First-principles data

| crystal | symmetry | system | method | net spin on the atom (in its Voronoi cell) [electrons] |
|---|---|---|---|---|
| diamond cubic Si | Fd-3m | interstitial Co, charge +1, spin 1, about Td symmetry, nucleus: Si with 4 Si at 2.35 to 2.39 Å and 1 Co at 2.43 Å, 2.43 Å from the atom with the most spin, mean of 4 alike | r2SCAN on HSE06 geometries | 0.048 |